DFT results

NiAgCu6 (P2/m, #10), external pressure of 2.5 GPa by r2SCAN meta-GGA → cell length a 4.399 Å, lattice parameter b 2.599 Å, unit-cell parameter c 8.480 Å, mass density 9.564 g/cm3, mean nearest-neighbour distance 2.491 Å, minimum distance from Cu to its nearest neighbors 2.446 Å
C3H6CrN2O6 (P21/m, #11), external pressure of 1 GPa by r²SCAN+rVV10 → cell length a 7.297 Å, lattice parameter b 6.265 Å, unit-cell parameter c 7.988 Å, mass density 2.134 g/cm3, mean nearest-neighbour distance 1.194 Å, relative volume variation -5.185 %